Calculated properties

gaseous PtI, name: platinum monoiodide by ωB97X-D3(BJ) => Pt-I distance 2.487 Å
(110) face of tungsten with a half monolayer of atomic oxygen adsorbed in threefold hollow positions (2×1 periodicity), reaction H2 → H* + H*, 1.13 nm² supercell, gas pressure 10 Pa by transition-state theory on rev-vdW-DF2//r2SCAN+rVV10 (remark: r2SCAN+rVV10 missed its lab check on barriers; the saddle may be that of another motion; with estimated vibrations) => Arrhenius activation energy of the reaction from the adsorbed state (250 °C) 0.11 eV, log10 of the rate constant of the reaction from the adsorbed state in s⁻¹ (250 °C) 9.4, log10 of the reverse rate constant in s⁻¹ (250 °C) 4.7, log10 of the reaction probability per collision (250 °C) -2.4
gas-phase dissociation Ta(OMe)2⁻ → Ta(OMe) + OCH3⁻ by ωB97M-V//ωB97X-D3(BJ) (remark: not checked against measurements; a ground state's spin is unsure) => dissociation energy at 0 K 4.25 eV
gas-phase dissociation HfCp(NH2) → Hf(NH2) + Cp by CCSD(T)//ωB97X-D3(BJ) (remark: not checked against measurements) => bond dissociation energy at 0 K 4.30 eV
beta-Si3N4 [P63/m], Mg on Si's site next to interstitial H, charge 0, Cs symmetry, further mode above the host's phonon bands: the 2nd highest of 2, largest on an N with 2 Si and 1 Mg as neighbours by DFT (r2SCAN) => harmonic wavenumber 1182 cm-1
bare (1̄11) surface of monoclinic HfO₂, C atom (in C2H5S; bonded to 3 H and C) of reacted EtSH (split into C2H5S (on Hf) and H (on O)), surface coverage 0.76 nm⁻² by r2SCAN ΔSCF on r2SCAN+rVV10 geometries (remark: its lab check passed, but had no case like this; other products may be lower) => core-level C 1s binding energy (from the vacuum level of the adsorbate-free surface, calibrated to one measured line) 289.87 eV
isolated neutral Ga–As atom pair, ΔE = E_pair − ΣE_atom, lowest electronic state identified by scalar-relativistic r2SCAN (remark: not checked against measurements) => interaction energy (0.6 Å apart) 899.2 eV, interaction energy (0.7 Å apart) 528.2 eV, interaction energy (0.8 Å apart) 297.7 eV, interaction energy (0.9 Å apart) 171.5 eV, interaction energy (1 Å apart) 102.6 eV, interaction energy (1.1 Å apart) 63.25 eV
antipolar o-HfO₂ (Pbca) with Si substituted at 6.25% of the cation sites, polar-phase (111) in-plane lattice, ε∥ = +2%, this phase in its lowest-energy epitaxial orientation, single quasirandom Hf₃₀Si₂O₆₄ supercell by HSE06 on r2SCAN+rVV10 geometries (remark: not checked against measurements; the polar phase is strongly distorted) => highest filled level relative to the polar Pca21 film's (aligned at the anions) 0.12 eV, lowest empty level relative to the polar Pca21 film's (aligned at the anions) -0.38 eV
reaction CH₃C(O)O* + O* → CH₂C(O)O* + OH* on the Rh(211) surface by harmonic transition-state theory on r2SCAN+rVV10//rev-vdW-DF2 (remark: the same calculation in rev-vdW-DF2 missed its lab check on barriers; the slab's lower magnetic state isn't used) => log10 of the forward rate constant in s⁻¹ (200 °C, per site at unit coverages) -2.6, log10 of the forward rate constant in s⁻¹ (300 °C, per site at unit coverages) -0.1, log10 of the forward rate constant in s⁻¹ (400 °C, per site at unit coverages) 1.7, log10 of the backward rate constant in s⁻¹ (300 °C, per site at unit coverages) 1.3
amorphous In-Zn-O with In:Zn = 2:1, In atom (neighbours O at 2.14, 2.15, 2.15, 2.15, 2.19 and 2.23 Å; nearest metal Zn at 2.88 Å; 4.49 Å from the defect) at interstitial H (charge 0; as H on metal; nearest metals Zn at 1.7 Å, In at 2.1 Å, Zn at 3.0 Å, Zn at 3.3 Å and In at 3.4 Å) by HSE06 on r2SCAN geometries (remark: a learned potential made the glass; the structure isn't a minimum in HSE06; this form is never the stable one in HSE06) => net s spin on the atom (in its PAW sphere) -0.001 electrons, net p spin on the atom (in its PAW sphere) 0.000 electrons, net d spin on the atom (in its PAW sphere) 0.001 electrons
hydrogen-assisted abstraction MoF₆* + H* → MoF₅* + HF* on Mo(110) precovered with 10.7 H per nm², simulation cell of 1.12 nm² in the surface plane by rev-vdW-DF2 => Mo-F distance in the transition state (breaking bond) 2.17 Å, F-H distance in the transition state (forming bond) 1.22 Å, magnitude of the transition state's imaginary frequency (rigid slab) 1098 cm-1, net Bader charge on the adsorbate in the transition state -1.62 e, zero-point correction to the forward barrier -0.06 eV
adsorbed H₂Se on Si(111):H with every surface Si site bearing one H, molecular adsorption, coverage 0.87 nm⁻² by r2SCAN+rVV10 (remark: not checked against measurements) => adsorption energy (negative if bound) -0.12 eV
isolated neutral K–Ba atom pair, collision: head-on, energy: CM frame, electronic state: lowest found by scalar-relativistic LDA (remark: not checked against measurements) => distance of closest approach (at 1000 eV) 0.604 Å, distance of closest approach (at 3000 eV) 0.4148 Å
electron-impact ion-pair formation from gas-phase IrH₂F₂ giving IrHF₂⁺ and H⁻ by PBE0-D3(BJ)//ωB97X-D3(BJ) (remark: not checked against measurements) => thermochemical threshold energy at 0 K 12.20 eV
L12 Pt3Zn [Pm-3m] by PBEsol + Boltzmann transport with electron-phonon scattering (remark: the same calculation in r2SCAN missed its lab check) => phonon-limited resistivity at 295 K 13.3 μΩ cm, electron mean free path at 295 K, as ρλ over the phonon-limited resistivity 5.06 nm
LaAlO₃ crystallized in a perovskite lattice, single-domain (111) film, 0% epitaxial strain, C2/c phase, pseudocubic setting a ≤ b ≤ c, T = 0 K, fixed strain by r2SCAN+rVV10 with PBEsol's Born charges and ε∞ (remark: not checked against measurements; its symmetry isn't settled) => mean static permittivity 26.3, static permittivity normal to the film 25.5, static permittivity along a 26.0, static permittivity along b 26.4, static permittivity along c 26.5
bare GaAs(110), reaction GaCH3(g) → GaCH3* (adsorption of a growth species), 1.35 nm² slab cell by ωB97M-V//r2SCAN+rVV10 (remark: not checked against measurements) => adsorption energy (negative if bound) -1.56 eV
(dimethylamino)silane on clean Ti(0001), coverage 0.84 per nm², reacted: split into SiC2H6N (on Ti) and 3 × H (on Ti), 3 Si-H bonds opened by r2SCAN+rVV10 (remark: the slab's magnetism is unchecked; the slab's magnetism is probably much exaggerated) => work function change on adsorption -0.36 eV, magnitude of the adsorbate's Hirshfeld spin moment 0.08 μB
O-deficient site (V_O) with added F close to the a-HfO₂/a-InGaZnO₄ interface, 1.0 Å into the a-InGaZnO₄ from interface 1 by HISS (remark: one site in one model; includes a wider rearrangement of the stack; a lower structure may be missing; not checked against measurements) => binding energy (positive if bound) relative to a free F atom (Fermi level at the VBM of amorphous InGaZnO4) 1.40 eV, binding energy (positive if bound) relative to a free F atom (Fermi level at mid-gap of amorphous InGaZnO4) 3.18 eV, binding energy (positive if bound) relative to a free F atom (Fermi level at the CBM of amorphous InGaZnO4) 4.96 eV
O-deficient site (V_O) with added H close to the a-Al₂O₃/a-InGa₃Zn₂O₈ interface, 2.6 Å into the a-InGa₃Zn₂O₈ from interface 1 by DFT (r2SCAN) (remark: one site in one model; includes a wider rearrangement of the stack; a lower structure may be missing; the passivant doesn't stay bonded at the defect; not checked against measurements) => passivation reaction energy (negative if exothermic) exchanging atoms with H2 molecules (Fermi level at mid-gap of amorphous InGa3Zn2O8) -1.19 eV
InGaZnO₄ in the amorphous state, Ga atom (bonded to 4 O; 3.82 Å from the defect) at an O vacancy (charge +2; the missing O was bonded to 2 Ga and 1 Zn; nearest metals Zn at 1.9 Å, Ga at 2.1 Å, Ga at 2.7 Å, In at 3.6 Å and Ga at 3.8 Å) by LAK on r2SCAN geometries (remark: such values missed their lab check; a learned potential made the glass; includes a lasting rearrangement of the glass) => quadrupole coupling C_Q of ⁷¹Ga -14.4 MHz
ligand-exchange pathway from IrF₆ + BH₃ to IrHF₅ + BH₂F in the gas phase by PW6B95-D3(BJ) on a saddle from the learned potential OrbMol-v2 (remark: not checked against measurements; DFT didn't confirm this saddle; strong spin-orbit coupling is left out) => transition-state electronic energy relative to the separated reactants (quartet path, step 1 of 2) -22.2 kJ/mol
gaseous InCl2(PH3), name: dichloro(phosphine)indium by ωB97X-D3(BJ) => Hirshfeld charge on the In atom 0.36 e, Hirshfeld charge on each Cl atom -0.31 e, Hirshfeld charge on the phosphine ligand 0.26 e, Hirshfeld spin population on the In atom 0.70, Hirshfeld spin population on each Cl atom 0.12, Hirshfeld spin population on the phosphine ligand 0.07
hydroxylated monoclinic ZrO2(-111), with 4.5 bridging OH per nm², carrying the product of Mo(CO)6 → Mo(CO)5* + CO, reaction Mo(CO)5* + H2 → Mo(CO)5(H2) (which leaves the surface), 1.33 nm² cell, gas at 10 Pa by transition-state theory on ωB97M-V//r2SCAN+rVV10 (remark: not checked against measurements) => Arrhenius activation energy of the reaction from the adsorbed state (250 °C) 0.96 eV, log10 of the rate constant of the reaction from the adsorbed state in s⁻¹ (250 °C) 3.3, log10 of the reverse rate constant in s⁻¹ (250 °C) 9.4, Arrhenius activation energy of desorption of the gaseous product (250 °C) 0.60 eV, log10 of the rate constant of desorption of the gaseous product in s⁻¹ (250 °C) 12.4, log10 of the reaction probability per collision (250 °C) -9.6
Ru [P6₃/mmc], vacancy-mediated jump of one Sn solute atom into an adjacent vacant Ru site, d = 2.64 Å, Δ(x, y, z) = (0.33, 0.67, 0.5) in fractional coordinates by RPBE (remark: not checked against measurements) => energy barrier 0.76 eV
HCl on hydroxylated bixbyite Y₂O₃(111) with 3.1 bridging OH per nm², coverage 0.52 per nm², reacted: split into Cl (on Y) and H (on O), 1 Cl-H bond opened by RPBE-D3//r2SCAN+rVV10 (remark: not checked against measurements; other products may be lower) => reactive adsorption energy from the gas (negative if exothermic) -2.49 eV
a regular O atom near the interface of amorphous HfO2 on amorphous InGa3Zn2O8, 0.9 Å into the amorphous HfO2 from interface 2, total charge +1, reaction: O-H → H on another O, sought towards the channel's middle by HISS (remark: one path at one site in one model; not checked against measurements) => reverse barrier 0.79 eV
EtI adsorbed on α-cristobalite SiO2(101) with 2.4 OSiMe3 and 2.4 OH per nm², molecular adsorption, coverage 0.61 nm⁻² by RPBE-D3//r2SCAN+rVV10 (remark: not checked against measurements; one of several forms of this termination) => adsorption energy (negative if bound) -0.46 eV
MoOCl₄ over a complete fcc-hollow H adlayer on Co(0001), molecular adsorption, coverage 1.19 nm⁻² by rev-vdW-DF2 (remark: not checked against measurements) => adsorption energy (negative if bound) -0.81 eV
gas-phase reaction BH2OH → BHOH + H by r2SCAN-D4//PBE0-D3(BJ) (remark: not checked against measurements) => reaction enthalpy at 298 K 413.8 kJ/mol
gas-phase insertion reaction of SiCl₂ with SiH₂Cl₂ giving SiH₂ClSiCl₃ by ωB97M-V//ωB97X-D3(BJ) => Eckart tunneling factor at the highest transition state (100 °C) 1, Eckart tunneling factor at the highest transition state (200 °C) 1, Eckart tunneling factor at the highest transition state (300 °C) 1, Eckart tunneling factor at the highest transition state (400 °C) 1
the gas-phase ion-pair formation e⁻ + RuOF3 → RuF3⁺ + O⁻ + e⁻ by ωB97M-V//ωB97X-D3(BJ) (remark: not checked against measurements; unsure, as CCSD(T) disagrees; a ground state's spin is unsure) => thermochemical threshold energy at 0 K 12.97 eV